* δ-Al3Ni2: mBEEF density of states within about 0.2 eV of the Fermi level 0.257 states/eV per atom